Crystal & Space group & System & Theory & Remark & Energy of substitution [eV] \\
\hline
Al1 Fe2 Ta1 & #123 & tin at the aluminum position (Sn_{Al}), substitution level 1/8 & DFT (PBEsol) & - & 1.4 \\
Mg2 Th1 & #227 & lanthanum at the thorium position (La_{Th}), substitution level 1/8 & DFT (r2SCAN) & - & -0.4 \\
Ag2 Ca1 Ga2 & #139 & tin at the gallium position (Sn_{Ga}), substitution level 1/18 & DFT (PBEsol) & - & 0.0 \\
As2O3 & C2 & Ge substituting for As, 1 in 12 & DFT-LDA & doubtful: it includes the strain energy of another functional's geometry & 0.3 \\
RbLiCl2 & Cmcm & S substituting for Cl (4-fold site), 1 in 24 & SevenNet-0 (machine-learned potential) & - & 2.9 \\
Sc7 Te1 & #63 & bromine at the tellurium position (Br_{Te}), substitution level 1/4 & SevenNet-l3i5 (machine-learned potential) & - & 0.6 \\
In2 O5 Si1 & #2 & magnesium at the indium position (Mg_{In}) (site 4 of 4), substitution level 1/8 & hybrid DFT (HSE06) & doubtful: it includes the strain energy of another functional's geometry & 0.4 \\
Al2 C1 Ta3 & #213 & cadmium at the aluminum position (Cd_{Al}), substitution level 1/8 & MACE-MPA-0 (machine-learned potential) & - & 1.2 \\
C3 Si2 Ti1 & #156 & hafnium at the titanium position (Hf_{Ti}), substitution level 1/9 & hybrid DFT (HSE06) & doubtful: it includes the strain energy of another functional's geometry & 0.6 \\
Pt2CuAl & P4/mmm & Ni substituting for Cu, 1 in 8 & SevenNet-l3i5 (machine-learned potential) & - & 0.4 \\
Pd5 Si1 Sn1 & #123 & zinc at the silicon position (Zn_{Si}), substitution level 1/4 & DFT (r2SCAN) & - & 1.6 \\
Al2 As2 In1 Sb1 & #156 & selenium at the arsenic position (Se_{As}) (site 3 of 4), substitution level 1/12 & hybrid DFT (HSE06) & doubtful: it includes the strain energy of another functional's geometry & 0.5 \\